{"compound": "m-HfO₂", "system": "nearest-neighbor Zr_Hf–W_Hf pair, charge +1, spin 1/2, about C1 symmetry, nucleus: Zr with 7 O at 2.04 to 2.29 Å, part of the defect, 3.45 Å from the atom with the most spin", "method": "PBEsol on HSE06 geometries", "remark": "hardly checked against measurements for such a metal; the isotropic part is numerically unsure by about 3 MHz; the isotropic part lacks core polarization", "isotropic ⁹¹Zr hyperfine coupling a [MHz]": -1.79}
{"compound": "hafnium zirconium oxide HfZrO₄", "space_group": "Pc, No. 7", "system": "nearest-neighbor N_O–Al_Zr pair, polar orthorhombic phase, Hf and Zr in alternate (001) planes, charge +3, spin 1/2, on the O site with 1 Hf and 2 Zr at a mean 2.11 Å, about C1 symmetry, nucleus: O with 1 N at 1.32 Å, 1 Zr at 2.17 Å and 1 Hf at 2.51 Å, 1.32 Å from the atom with the most spin", "method": "HSE06", "isotropic ¹⁷O hyperfine coupling a [MHz]": -23.3, "axial ¹⁷O hyperfine coupling b (A∥ = a + 2b) [MHz]": -40.7, "quadrupole coupling eQVzz/h of ¹⁷O [MHz]": -11.6, "field-gradient asymmetry η": 0.32, "net spin on the atom (in its Voronoi cell) [electrons]": 0.223, "net s spin on the atom (in its PAW sphere) [electrons]": 0.004}
{"compound": "rutile TiO₂ with 2 Ti replaced by Al and 1 oxygen vacancy in a supercell of 8 formula units", "system": "film orientation: (110), strain: 50% of that for lattice match to RuO₂, configuration: lowest-energy found, space group: Cm, axes: ideal rutile (a ≤ b)", "method": "r²SCAN+rVV10", "remark": "not checked against measurements; the film keeps a shear from its dopants' order", "lattice constant a [Å]": 4.498, "lattice constant b [Å]": 4.498, "lattice constant c [Å]": 3.030}
{"compound": "the reaction RuCp2* → Ru(cyclo[CCHCHCHCH])(Cp)* + H* on Ru(10-15) precovered with 1.8 (Cp) per nm²", "system": "1.69 nm² cell", "method": "harmonic transition-state theory on RPBE//rev-vdW-DF2", "remark": "may be too fast, as any rise to the separated fragments isn't counted", "log10 of the reaction probability per collision from the gas (300 °C, if the layer doesn't block it)": -12.3}
{"compound": "α-quartz SiO₂(10-10) with 7.6 vicinal ≡Si-OH per nm²", "system": "surface O atom (bonded to Si; accepting an H bond from N, accepting an H bond from O; 0.4 Å below the adsorbate-free surface's top heavy atom) beside reacted HNMe2 (turned into C2H8N (with H from the slab, with no bond to the surface)), adsorbed at an areal density of 0.76/nm²", "method": "PBEsol ΔSCF on r²SCAN+rVV10 geometries", "remark": "its lab check passed, but had no case like this; other products may be lower", "core-level O 1s binding energy (from the vacuum level of the adsorbate-free surface, calibrated to one measured line) [eV]": 536.33, "core-level O 1s binding-energy shift (relative to the substrate's own line) [eV]": -1.75}
{"compound": "amorphous Si₃N₄ at surface coverages of 4.3 nm⁻² for NH₂ and 4.3 nm⁻² for NH", "system": "band of the scissor of NH2 bonded to Si (4 modes per cell) at the reacting site before the step N-H* + SiMe3(NMe2) → N-SiMe3* + HNMe2, supercell cross-section 1.2 nm²", "method": "PBEsol", "remark": "not checked against measurements; one small patch, and a learned potential made the glass", "infrared intensity (per cell, field normal to the surface) [km/mol]": 91}
{"compound": "BCl₃ adsorbed on Cu(100) with 0.5 ML Cl in fourfold hollow sites, c(2×2)", "system": "not dissociated, surface concentration 0.99E14 cm-2", "method": "r²SCAN+rVV10", "deformation energy of the surface [eV]": 0.00, "deformation energy of the adsorbate [eV]": 0.00, "interaction energy of the deformed adsorbate and surface [eV]": -0.33, "nonlocal dispersion term of the adsorption energy [eV]": -0.25, "zero-point energy change on adsorption [eV]": 0.01, "highest harmonic wavenumber of the adsorbate [cm-1]": 944}
{"compound": "diffusion of the interstitial N along the coincidence interface of RhAl(110) with O-terminated α-quartz SiO2(0001)", "system": "10:6 supercell match, relative rotation 0°, with the strain (0.9% and -1.1%) applied to SiO₂", "method": "RPBE", "remark": "the same calculation in r2SCAN missed its lab check; an idealized interface; metastable, as the host can rebuild around the defect", "migration barrier (along [001]) [eV]": 2.21, "migration barrier (along [1-10]) [eV]": 1.91, "migration barrier in the easiest direction minus the bulk's [eV]": 1.76, "migration barrier in the easiest direction minus the bulk's, plus the segregation energy [eV]": -1.17}
{"compound": "iridium silicide IrSi", "space_group": "Pnma, No. 62", "system": "suspended 1.05 nm diameter [010]-oriented nanowire, longitudinal transport at 300 K, one 20-atom Ir₁₀Si₁₀ unit per period", "method": "r²SCAN", "remark": "not checked against measurements; magnetic here, unlike the bulk, perhaps spuriously; functionals differ widely on its moments; its moments gain little, and may vanish with more k-points", "ballistic conductance (Fermi level shifted by -0.2 eV) [G₀]": 5.45, "ballistic conductance (Fermi level shifted by -0.1 eV) [G₀]": 5.71, "ballistic conductance (Fermi level shifted by +0.1 eV) [G₀]": 5.92, "ballistic conductance (Fermi level shifted by +0.2 eV) [G₀]": 7.61}
{"compound": "protonolysis reaction AlCl₃(g) + HBr(g) → AlBrCl₂(g) + HCl(g)", "method": "ωB97X-D3(BJ)", "reaction entropy at 298 K and 1 bar [J/(mol K)]": 8.3, "zero-point contribution to the reaction enthalpy [kJ/mol]": 0.8}
{"compound": "surface dissociation step C₂H₄* + * → CH₂CH* + H* on Si/Ti-terminated Ti₅Si₃(0001)", "method": "harmonic transition-state theory on r²SCAN+rVV10//rev-vdW-DF2", "remark": "the same calculation in rev-vdW-DF2 missed its lab check on barriers; run without spin, with rev-vdW-DF2's change with spin added; the program warned about an electronic state", "log10 of the forward rate constant in s⁻¹ (200 °C)": 6.0, "log10 of the forward rate constant in s⁻¹ (300 °C)": 7.3, "log10 of the forward rate constant in s⁻¹ (400 °C)": 8.1, "log10 of the backward rate constant in s⁻¹ (300 °C, per site at unit coverages)": -3.6, "log10 of the reaction probability per collision from the gas (300 °C)": 0.0}
{"compound": "reaction Hf(NH3)CpCl3* → HfCpCl3* + NH3* on Hf/N-terminated HfN(100)", "method": "harmonic transition-state theory on r²SCAN+rVV10//rev-vdW-DF2", "remark": "the same calculation in rev-vdW-DF2 missed its lab check on barriers; an adsorbate's ring lies on the surface, and has nearly left its metal; the barrier may be far too high, as the path may not begin at the reactant's lowest pose", "log10 of the forward rate constant in s⁻¹ (200 °C)": 0.5, "log10 of the forward rate constant in s⁻¹ (300 °C)": 2.7, "log10 of the forward rate constant in s⁻¹ (400 °C)": 4.2}
{"compound": "single W adatom on Mo(110) with 0.25 ML Ru substituted into the top layer", "method": "transition-state theory on r²SCAN+rVV10", "remark": "not checked against measurements; the added element's arrangement is assumed", "rate per path of hopping in the easiest direction (25 °C) [s⁻¹]": 2.5e-08, "rate per path of hopping in the easiest direction (100 °C) [s⁻¹]": 0.00026, "rate per path of hopping in the easiest direction (250 °C) [s⁻¹]": 9.5, "rate per path of hopping in the easiest direction (400 °C) [s⁻¹]": 3200}
{"compound": "tungsten silicide WSi₂", "space_group": "I4/mmm, No. 139", "system": "vacancy-mediated vanadium diffusion, substitutional on the W site, paired with V_W", "method": "PBEsol on r²SCAN geometries", "remark": "not checked against measurements; may not be converged with the cell's size", "solute-vacancy binding energy (positive if they attract) [eV]": -0.03}
{"compound": "adsorbed HI on a bare monoclinic ZrO₂ (-111) surface", "system": "coverage 0.75 per nm², reacted: split into I (on Zr) and H (on O), 1 I-H bond opened", "method": "rev-vdW-DF2//r²SCAN+rVV10", "remark": "not checked against measurements; other products may be lower", "reactive adsorption energy from the gas (negative if exothermic) [eV]": -1.90}
{"compound": "substitutional Ir at the Ru site 2.1 Å below the Al/Ru-terminated RuAl(110) surface", "method": "rev-vdW-DF2", "remark": "this method missed its lab check on pure metals", "substitution energy (Ir taken from solid Ir, Ru returned to solid Ru) [eV]": -0.79, "segregation energy (from the like site 4.2 Å deep, negative if this site is favored) [eV]": 0.07}